Computed values

When In₂₄VSi₁₁S₃₆ in P1, #1 is calculated with r2SCAN, the density ρ is 3.68 g/cm3, the energy relative to competing phases is 98 meV per atom and the energy of cohesion is 3.64 eV atom⁻¹. We ran r2SCAN on chalcopyrite MgGeSb₂ and found that its density ρ is 4.50 g/cm3, its energy relative to competing phases is 76 meV per atom and its energy of cohesion is 2.81 eV atom⁻¹. We ran r2SCAN on Ti3NbP3 in Pm-3m and found that its density ρ is 4.55 g/cm3, its energy of cohesion is 5.10 eV atom⁻¹ and its electronic density of states at the Fermi level N(EF) is 0.80 per eV per atom. We ran r2SCAN on ordered Ba₀.₅Ca₀.₅ZrO₃ in I4mm, #107 and found that its density ρ is 5.19 g/cm3, its energy relative to competing phases is 77 meV per atom and its energy of cohesion is 6.77 eV atom⁻¹.